{"compound": "monoclinic HfO2", "space_group": "P21/c", "system": "S on O's site next to Sc on Hf's site", "method": "PBE0", "remark": "S_O–Sc_Hf(+5) may not be converged; the host may rearrange around S_O(+6); S_O(+6) may not be converged; a level of S_O–Sc_Hf may be missing", "binding energy (positive if bound) for (S_O–Sc_Hf) (q = +5) formed from S_O (q = +6) + Sc_Hf (q = -1) [eV]": 2.06}